DFT results

At the transition-state theory on PBEsol level, a single Cu adatom on W(110) with Zn in a quarter of its top layer (remark: not checked against measurements; the added element's arrangement is assumed; the prefactor is assumed, and may be tenfold off) shows a rate per path of hopping in the easiest direction (25 °C) of 22000 s⁻¹, a rate per path of hopping in the easiest direction (100 °C) of 1.4e+06 s⁻¹, a rate per path of hopping in the easiest direction (250 °C) of 1.7e+08 s⁻¹ and a rate per path of hopping in the easiest direction (400 °C) of 2.5e+09 s⁻¹.
At the transition-state theory on r2SCAN+rVV10 level, one Au adatom on hydroxyl-covered α-Al<sub>2</sub>O<sub>3</sub>(0001) with a bridging OH coverage of 15.3 per nm² (remark: this method missed its lab check on barriers) shows a rate per path of hopping in the easiest direction (25 °C) of 70000 s⁻¹, a rate per path of hopping in the easiest direction (100 °C) of 2.2e+06 s⁻¹, a rate per path of hopping in the easiest direction (250 °C) of 1.1e+08 s⁻¹ and a rate per path of hopping in the easiest direction (400 °C) of 9.7e+08 s⁻¹.
According to transition-state theory on r2SCAN+rVV10, an Al monomer on Nb(110) (remark: this method missed its lab check on barriers) has a rate per path of hopping in the easiest direction (25 °C) of 5.3e+07 s⁻¹, a rate per path of hopping in the easiest direction (100 °C) of 5e+08 s⁻¹, a rate per path of hopping in the easiest direction (250 °C) of 6.5e+09 s⁻¹ and a rate per path of hopping in the easiest direction (400 °C) of 2.7e+10 s⁻¹.
At the transition-state theory on PBEsol with r2SCAN+rVV10's prefactor level, a single C adatom on Os(0001) (remark: the same calculation in r2SCAN+rVV10 missed its lab check on barriers) shows a rate per path of hopping in the easiest direction (25 °C) of 0.0047 s⁻¹, a rate per path of hopping in the easiest direction (100 °C) of 5.8 s⁻¹, a rate per path of hopping in the easiest direction (250 °C) of 20000 s⁻¹ and a rate per path of hopping in the easiest direction (400 °C) of 1.8e+06 s⁻¹.